DFT results

Al on the Ni sublattice at the coincidence-matched interface of Si-terminated NiSi2(111) and Ti-terminated TiN(111), one solute per 0.88 nm² of interface, lattice-matched at 7:12 surface cells with a 10.9° twist, mismatch strain of -2.8% and -2.8% taken up by TiN
functional: r2SCAN
remark: not checked against measurements; an idealized interface, with no sites tried inside the TiN; the conductor would break within itself first
surface segregation energy from a substitutional site in bulk NiSi2 to the TiN fracture surface (negative if favorable): -0.52 eV